Computed values

compound & space group & system & functional & remark & γ_surf [J/m^2] \\
\hline
Cs2NiPo2 & Immm & (010) surface, 4.2 Å film & r2SCAN+rVV10 & doubtful: it includes the strain energy of another functional's geometry & 0.47 \\
trigonal Cu4Zn3Al2 & No. 164 & (10-10)-oriented surface, 7.2 Å film & DFT (LDA) & doubtful: it includes the strain energy of another functional's geometry & 1.26 \\
tetragonal Y3CBi & No. 127 & (100)-oriented surface, 6.9 Å film & PET-OMAD-S (machine-learned potential) & doubtful & 0.88 \\
Sc6AgTe2 & P-62m & (10-10) surface, 20.2 Å film & r2SCAN+rVV10 & - & 1.14 \\
MoSi2-type Au2Al & - & (100)-oriented surface, 10.0 Å film & DFT (PBEsol) & - & 1.41 \\
Ta2CN & P-6m2 & (11-20) surface, 5.9 Å film & PET-OMAD-S (machine-learned potential) & - & 2.87 \\
ZrWCoSi2 & I-4m2 & (100) surface, 3.7 Å film & HISS & doubtful: it includes the strain energy of another functional's geometry & 2.36 \\
tetragonal ZrMn2B2 & No. 139 & (100)-oriented surface, 10.1 Å film & DFT (r2SCAN) & - & 2.43 \\